When ScGaN2 [C2/m] (+1% equibiaxial strain in (001)) is calculated with PET-MAD-S 1.6 (machine-learned potential), the average volume per atom is 11 A^3/atom.
We ran mBJ on SnSiO4 [C2221] (remark: doubtful) and found that its direction-averaged hole mass m_h (harmonic mean) is 5.491 m_0.
We ran GGA-PBEsol on HfNiGe2 [Pmn21] (-1.2% uniaxial strain along [001]) and found that its average DOS within approximately ±0.2 eV of the Fermi level is 0.377 states/eV per atom, its ΔE vs. the undeformed cell is 1.595 meV atom⁻¹ and its σ (uniaxial, tension positive) is -2.393 GPa.
We ran GGA-PBEsol on cubic K3ScF6 and found that its m_e* is 0.58 m_0.
When wurtzite AlP [P63mc] (uniaxial [11-20] strain of +2%) is calculated with DFT-LDA, the average volume per atom is 20 A^3/atom.
When Sc2O3 [R-3c] is calculated with RPBE (remark: doubtful), the direction-averaged hole mass m_h (harmonic mean) is 1.579 m_0.
When cubic CdTe (uniaxial [111] strain of +0.5%) is calculated with HSE06 hybrid DFT, the theoretical band gap E_g is 1.4 eV. Experiment gives unstrained CdTe (F-43m) a band gap of 1.56 eV (0 K).
We ran r2SCAN meta-GGA on Ba2BiTaO6 [Pmm2] (remark: without LO-TO splitting) and found that its highest optical phonon frequency at Γ is 786 cm-1.